DFT results

bare wurtzite ZnO(10-10), ordered monolayer of the thiol C12H26S (R-SH → RS* + H*, R = dodecyl, H* on a surface anion) by r2SCAN+rVV10 on rev-vdW-DF2 geometries (remark: this kind of calculation missed its lab check) -> packing density with the lowest energy per molecule (out of 2.98, 3.98 and 4.47) 2.98 molecules/nm²
bare Cu$_2$O(111) surface, ordered monolayer of the phosphonic acid C6H2F5O3P (R-PO(OH)2 → RPO3H* + H*, R = pentafluorophenyl, H* on a surface anion) by rev-vdW-DF2 (remark: this kind of calculation missed its lab check; a non-stoichiometric surface may be more stable; at one density or more, includes a rearrangement of the surface; at one density or more, a proton has passed between the heads, so the equation gives their average form) -> packing density with the lowest energy per molecule (out of 2.15 and 3.23) 3.23 molecules/nm²
pristine m-HfO$_2$(001), ordered monolayer of the phosphonic acid C12H11O3P (R-PO(OH)2 → RPO3H* + H*, R = biphenyl-4-yl, H* on a surface anion) by r2SCAN+rVV10 on rev-vdW-DF2 geometries (remark: this kind of calculation missed its lab check; at one density or more, includes a rearrangement of the surface; at one density or more, protons moved, so the layer isn't quite the equation's product) -> packing density with the lowest energy per molecule (out of 2.53 and 3.79) 2.53 molecules/nm²
pristine Mo(110), ordered monolayer of the phosphonic acid C10H6F17O3P (R-PO(OH)2 → RPO3* + H2, R = 1H,1H,2H,2H-perfluorodecyl) by BEEF-vdW on rev-vdW-DF2 geometries (remark: this kind of calculation missed its lab check) -> packing density with the lowest energy per molecule (out of 2.38, 2.86 and 3.58) 3.58 molecules/nm²
α-Al$_2$O$_3$(0001) (hydroxylated, 15.3 μ-OH/nm²), ordered monolayer of the aminosilane C15H35NSi (O-H* + R-SiMe2(NMe2) → O-SiMe2R* + HNMe2, R = undecyl) by optB88-vdW on rev-vdW-DF2 geometries (remark: this kind of calculation missed its lab check) -> packing density with the lowest energy per molecule (out of 2.04, 2.56 and 3.41) 2.56 molecules/nm²
Si(111) surface whose outermost atoms are each bonded to one terminal H, ordered monolayer of the alkyne C8H6 (Si-H* + R-C≡CH → Si-CH=CHR*, R = phenyl) by BEEF-vdW on rev-vdW-DF2 geometries (remark: this kind of calculation missed its lab check) -> packing density with the lowest energy per molecule (out of 3.13, 3.91 and 5.21) 3.91 molecules/nm²
pristine Cu(100), ordered monolayer of the phosphonic acid C4H11O3P (R-PO(OH)2 → RPO3H* + ½ H2, R = butyl) by r2SCAN+rVV10 on rev-vdW-DF2 geometries (remark: this kind of calculation missed its lab check; at one density or more, a proton has passed between the heads, so the equation gives their average form) -> packing density with the lowest energy per molecule (out of 3.94, 4.51 and 5.26) 4.51 molecules/nm²
β-Si3N4(0001) with 6.0 OH and 6.0 NH per nm², ordered monolayer of the silanetriol C8H20O3Si (O-H* + R-Si(OH)3 → O-Si(OH)2R* + H2O, R = octyl) by rev-vdW-DF2 (remark: this kind of calculation missed its lab check; the silanes aren't cross-linked) -> packing density with the lowest energy per molecule (out of 2 and 4) 2.00 molecules/nm²
pristine Ru(0001), ordered monolayer of the carboxylic acid C3H6O2 (R-COOH → RCOO* + ½ H2, R = ethyl) by r2SCAN+rVV10 on rev-vdW-DF2 geometries (remark: this kind of calculation missed its lab check) -> packing density with the lowest energy per molecule (out of 3.97, 4.54 and 5.29) 4.54 molecules/nm²
α-quartz SiO$_2$(0001) slab with a geminal hydroxyl coverage of 9.7 OH/nm², ordered monolayer of the silanetriol C10H7F17O3Si (O-H* + R-Si(OH)3 → O-Si(OH)2R* + H2O, R = 1H,1H,2H,2H-perfluorodecyl) by r2SCAN+rVV10 on rev-vdW-DF2 geometries (remark: this kind of calculation missed its lab check; the silanes aren't cross-linked) -> packing density with the lowest energy per molecule (out of 2.44 and 3.25) 2.44 molecules/nm²
pristine W(110), ordered monolayer of the phosphonic acid C11H25O4P (R-PO(OH)2 → RPO3H* + ½ H2, R = 11-hydroxyundecyl) by optB88-vdW on rev-vdW-DF2 geometries (remark: this kind of calculation missed its lab check) -> packing density with the lowest energy per molecule (out of 3.54, 4.04 and 4.72) 4.72 molecules/nm²
bare monoclinic WO3(001), ordered monolayer of the phosphonic acid C11H25O3P (R-PO(OH)2 → RPO3H* + H*, R = undecyl, H* on a surface anion) by rev-vdW-DF2 (remark: this kind of calculation missed its lab check; at one density or more, protons moved, so the layer isn't quite the equation's product) -> packing density with the lowest energy per molecule (out of 1.84 and 3.69) 1.84 molecules/nm²
pristine m-ZrO$_2$(-111), ordered monolayer of the phosphonic acid C8H19O3P (R-PO(OH)2 → RPO3H* + H*, R = octyl, H* on a surface anion) by r2SCAN+rVV10 on rev-vdW-DF2 geometries (remark: this kind of calculation missed its lab check; at one density or more, a proton has passed between the heads, so the equation gives their average form; at one density or more, protons moved, so the layer isn't quite the equation's product) -> packing density with the lowest energy per molecule (out of 2.25 and 4.51) 2.25 molecules/nm²
pristine Co(0001), ordered monolayer of the sulfonic acid C4H10O3S (R-SO3H → RSO3* + ½ H2, R = butyl) by rev-vdW-DF2 (remark: this kind of calculation missed its lab check) -> packing density with the lowest energy per molecule (out of 3.17, 3.81 and 4.76) 4.76 molecules/nm²
bare Ta(110), ordered monolayer of the phosphonic acid C4H11O3P (R-PO(OH)2 → RPO3H* + ½ H2, R = butyl) by r2SCAN+rVV10 on rev-vdW-DF2 geometries (remark: this kind of calculation missed its lab check; at one density or more, a proton has passed between the heads, so the equation gives their average form) -> packing density with the lowest energy per molecule (out of 3.72, 4.35 and 5.21) 4.35 molecules/nm²